Computed values

| Crystal | Space group | Case | observed | Theory | Remark | Electron affinity [eV] |
|---|---|---|---|---|---|---|
| rhombohedral GeTiO3 | R-3, #148 | 2D slab, 2 layers | - | LDA | - | 4.21 |
| tetragonal LiSbTe2(100) surface | P-421m, #113 | 11.0 Å film | - | r2SCAN | doubtful: the cell's symmetry or starting geometry may have kept it from a lower structure | 4.70 |
| antifluorite dirubidium selenide(111) surface | Fm-3m, #225 | 9.2 Å film | - | PBEsol | - | 1.32 |
| rock-salt lead(II) telluride(110) surface | - | 13.6 Å film | PbTe (cubic, Fm-3m): electron affinity 4.6 eV (298 K) | PBE | - | 3.96 |
| orthorhombic ordered W0.5Mo0.5O3 | Amm2, #38 | 2D slab, 1 layer | - | rev-vdW-DF2 | doubtful | 8.84 |
| AgCl | - | (001) film, about 11 Å thick | - | LDA | - | 4.99 |
| rhombohedral SnBiSbTe4 | R-3m, #166 | 2D slab, 2 layers | - | optB86b-vdW | - | 4.50 |
| monoclinic zinc tin trioxide (ZnSnO3) | C2/m, #12 | (001) face, 5.9 Å film | - | PBEsol | - | 5.72 |